Crystal; Space group; Functional; Magnetic moment [Bohr magnetons per atom]
AgMn14S14At; C2; HSE06; 0.00